Task: estimate the r²SCANh result for Ba6SrAgSn8O24 (space group No. 38).
Answer: volumetric mass density 7.03 g/cm³ and decomposition energy (negative if stable) 49 meV per atom